Simulation summary

r2SCAN meta-GGA predicts that an In atom (bonded to 5 O and 1 H; to 6 O without the defect; 2.21 Å from the defect) at an O vacancy holding one H (charge -1; as H on metal; the missing O was bonded to 2 In, 1 Ga and 1 Zn; nearest metals Ga at 1.8 Å, Zn at 1.9 Å, In at 2.3 Å, In at 3.5 Å and In at 3.6 Å) in melt-quenched amorphous InGaZnO4 (quench rate 270 K/ps) (remark: such values missed their lab check, which had only other elements; a learned potential made the glass; metals trap two of the electrons, and in HSE06 such forms are almost never as stable as charge +1; includes a lasting rearrangement of the glass) has a quadrupole coupling C_Q of ¹¹⁵In of 200 MHz and a field-gradient asymmetry η of 0.16.